First-principles data

Formula & Symmetry & Functional & Remark & E_form [eV/atom] \\
\hline
CuMn2Sn2 & Pmma & TPSS & doubtful: it includes the strain energy of another functional's geometry & 0.0 \\